Task: estimate the r2SCAN+rVV10 result for CsTaS3 (Cmc21).
Answer: V/N 27.9 Å^3/atom

Task: estimate the r2SCAN+U result for Cu3FeRh4O9 (P-6m2, no. 187).
Answer: energy gain of the lowest magnetic state found (collinear or noncollinear) over the trial's own order 25.0 meV per magnetic atom, energy gain of noncollinear order at fixed geometry 25.2 meV per magnetic atom, angle between the nearest non-collinear spins 120 degrees, noncollinear stabilization energy relative to the most stable collinear configuration 21.5 meV per magnetic atom, noncoplanar energy gain ΔE vs. the lowest collinear or coplanar spin arrangement 0.0 meV per magnetic atom and μ₀M (noncollinearity allowed) 0.00 T